Formula; Symmetry; System; Theory; Remark; Result
SrO2; C2/c; (010) surface, 5.7 Å film; mBEEF; doubtful: it includes the strain energy of another functional's geometry; E_surf 1.15 J/m²
BiAsSe3; R3m, No. 160; two-dimensional (2D) nanosheet, layer count 3; rVV10; -; CBM depth below vacuum 5.35 eV
Ge7Si3C6; Cm, No. 8; phosphorus replacing carbon (site 1 of 6), x_P = 16.7%; DFT (r2SCAN); -; "length of lattice vector a 15.61 Å; b-axis lattice constant 3.380 Å; unit-cell edge length c 11.11 Å; average nearest-neighbor distance at the 4-coordinate dopant site 2.421 Å; volumetric strain based on volume per atom 7.472 %"
Sn3GeS3Se5; Pm; Ga substituting for Sn (next to 2 S and 4 Se), 1 in 6; HSE06+D3(BJ); -; calculated HOMO-LUMO energy gap ΔE_HL 0.000 eV
titanium tantalum vanadium carbide (TiTa2VC3); R3m, No. 160; nitrogen replacing carbon (next to 3 Ta and 3 V), sublattice concentration 1/12; DFT (PBEsol); doubtful: the average over energy may be far from the value at the Fermi level itself, and can even change the other way; density of states within about 0.4 eV of the Fermi energy 0.518 states/eV per atom
vanadium zinc nitride (V2ZnN); P63/mmc, No. 194; (10-10) face, 7.4-Å-thick slab; HISS; -; density of states within about 0.2 eV of the Fermi energy 0.382 states/eV per atom
tungsten molybdenum oxide (WMo2O6); P42/mnm, No. 136; (1 0 0) face, 4.9-Å-thick slab; GAM; -; work function 4.80 eV
Ti6InBi intermetallic; Pm-3, No. 200; -; DFT (r2SCAN); -; length of lattice vector a 5.263 Å
rhombohedral vanadium sesquioxide; -; manganese replacing vanadium, x_Mn = 25%; DFT (PBEsol); -; "density of states within about 0.4 eV of the Fermi energy 0.717 states/eV per atom; spin polarisation of the electronic states near the Fermi level 60.12 %; net spin magnetic moment per cell 9.936 Bohr magnetons; maximum local spin moment 3.878 Bohr magnetons"
CuAuSn intermetallic; F-43m, No. 216; (1 1 0) face, 10.7-Å-thick slab; DFT (PBEsol); -; E_surf 0.92 J/m²
lithium thallium mercury telluride (LiTlHgTe2); C2/m, No. 12; -; N12; -; hole eff. mass (directional harmonic avg.) 0.500 mₑ
WMo2S5Te; -; neutral missing sulfur atom (site 2 of 5) in a sheet, 27-atom supercell, elemental reference states; DFT (r2SCAN); -; E_form 3.23 eV